Computed values

[r2SCAN meta-GGA] Ni3Pt4In in Pmmm: density of states within about 0.4 eV of the Fermi level = 0.830 states/eV per atom, spin polarisation near the Fermi level = -56.76 %, largest spin moment on one atom = 0.990 μB
[r2SCAN meta-GGA] ordered La2Br2.5Cl0.5 in C2/m: density of states within about 0.4 eV of the Fermi level = 0.504 states/eV per atom